HSE06 predicts that an O vacancy with added F near the interface of Al2O3 on Ga-terminated GaAs(001) (0.1 Å into the amorphous Al2O3 from interface 1, the upper cation-terminated (001) face of GaAs against Al2O3) (remark: one site in one model; a metastable level; this method missed its lab check) has a (0/-1) charge transition level above the VBM of GaAs of 0.47 eV.